DFT results

When Ge1 I1 La1 Zn1 in R-3m, rhombohedral is calculated with rev-vdW-DF2, the calculated minimum direct band gap is 0.671 eV.

We ran SevenNet-l3i5 (machine-learned potential) on Pb7 Si2 Sn7 in P3m1, trigonal (remark: doubtful: it relaxed to a cell whose proportions differ from the given one's by over 8%) and found that its mean atomic volume is 37.4 A^3/atom.